- amorphous Hf2Si2O5N2 network, reaction Hf-O + NH3 → Hf-NH2 + H-O of one molecule with one Hf-O bond, at one 2.33 Å bond picked as typical, with the attacked Hf bonded to 5 O and 2 N, and the leaving O to 1 Si and 2 Hf at angles of 87° and 108° to the bond, before the molecule comes: r²SCAN+rVV10 (remark: a learned potential made the glass) Bader charge on Hf at the site of attack 2.57 e, Bader charge on the leaving O atom -1.49 e